{"compound": "a-InGaZnO4 (low density, 4.75 g/cc)", "system": "Zn atom (bonded to 4 O; 3.65 Å from the defect) at an O vacancy (charge +2; the missing O was bonded to 3 In and 1 Ga; nearest metals In at 2.0 Å, In at 2.2 Å, Ga at 2.4 Å, In at 2.8 Å and Zn at 3.6 Å)", "method": "r²SCAN", "remark": "such values missed their lab check; a learned potential made the glass; includes a lasting rearrangement of the glass", "quadrupole coupling C_Q of ⁶⁷Zn [MHz]": 28.1, "field-gradient asymmetry η": 0.47}
{"compound": "amorphous In-Ga-Zn oxide (In:Ga:Zn = 2:1:3)", "system": "Zn atom (neighbours O at 1.99, 2.01 and 2.06 Å; H at 1.56 Å; nearest metal Zn at 3.03 Å; 1.56 Å from the defect) at an O vacancy holding two H (charge 0; as two H on metals; the missing O was bonded to 3 In and 1 Zn; nearest metals In at 2.0 Å, In at 2.1 Å, Zn at 2.5 Å, In at 2.6 Å and Zn at 3.2 Å)", "method": "r²SCAN", "remark": "such values missed their lab check; a learned potential made the glass", "quadrupole coupling C_Q of ⁶⁷Zn [MHz]": -23.6, "field-gradient asymmetry η": 0.85}
{"compound": "amorphous Ga-Zn oxide (Ga:Zn = 1:1)", "system": "Zn atom (bonded to 4 O; 3.76 Å from the defect) at an O vacancy (charge +2; the missing O was bonded to 1 Ga and 2 Zn; nearest metals Zn at 1.9 Å, Ga at 2.4 Å, Zn at 2.4 Å, Ga at 2.7 Å and Zn at 2.8 Å)", "method": "HSE06 on r2SCAN geometries", "remark": "such values missed their lab check; a learned potential made the glass; the sign means little, as η is near 1", "quadrupole coupling C_Q of ⁶⁷Zn [MHz]": -21.3}
{"compound": "amorphous ternary oxide containing gallium and zinc in a mole ratio of 2 to 1", "system": "Zn atom (bonded to 4 O; 3.94 Å from the defect) at an O vacancy (charge +2; the missing O was bonded to 2 Ga and 1 Zn; nearest metals Zn at 1.9 Å, Ga at 2.5 Å, Ga at 2.8 Å, Ga at 2.8 Å and Ga at 3.2 Å)", "method": "LAK on r2SCAN geometries", "remark": "such values missed their lab check; a learned potential made the glass", "quadrupole coupling C_Q of ⁶⁷Zn [MHz]": 51.4}
{"compound": "amorphous ternary oxide containing gallium and zinc in a mole ratio of 1 to 2", "system": "Zn atom (bonded to 4 O at 1.93 to 2.09 Å) (the higher in coupling of 2 such), pristine structure from quench run 7", "method": "LAK on r2SCAN geometries", "remark": "such values missed their lab check; a learned potential made the glass", "quadrupole coupling C_Q of ⁶⁷Zn [MHz]": 16.4}
{"compound": "amorphous ternary oxide containing indium and zinc in a mole ratio of 2 to 1", "system": "Zn atom (bonded to 5 O; 3.89 Å from the defect) at interstitial H (charge -1; as H on metal; nearest metals Zn at 1.8 Å, In at 1.9 Å, Zn at 2.3 Å, Zn at 2.9 Å and In at 3.5 Å)", "method": "r²SCAN", "remark": "such values missed their lab check; a learned potential made the glass; usually not the lowest form at this charge", "quadrupole coupling C_Q of ⁶⁷Zn [MHz]": 15.7, "field-gradient asymmetry η": 0.61}
{"compound": "amorphous Ga-Zn oxide (Ga:Zn = 1:5)", "system": "Zn atom (bonded to 4 O; to 3 O without the defect; 3.49 Å from the defect) at an O vacancy (charge 0; the missing O was bonded to 2 Ga and 1 Zn; nearest metals Ga at 1.6 Å, Ga at 1.8 Å, Zn at 2.5 Å, Zn at 3.0 Å and Zn at 3.4 Å)", "method": "LAK on r2SCAN geometries", "remark": "such values missed their lab check; a learned potential made the glass; the sign means little, as η is near 1", "quadrupole coupling C_Q of ⁶⁷Zn [MHz]": 40.1}
{"compound": "amorphous ternary oxide containing indium and zinc in a mole ratio of 1 to 5", "system": "Zn atom (bonded to 4 O at 1.91 to 2.02 Å), pristine structure from quench run 4", "method": "r2SCAN with semicore states", "remark": "such values missed their lab check; a learned potential made the glass", "quadrupole coupling C_Q of ⁶⁷Zn [MHz]": -21.8}